Calculated properties

Q: What does PBEsol on r²SCAN geometries give for Sn substituting for Ru at the I1 intrinsic stacking fault on (0001) in Ru (P6₃/mmc) (remark: not checked against measurements; the reference site may not be converged)?
A: The segregation energy at the site closest to the fault plane (negative = bound) is -0.518 eV.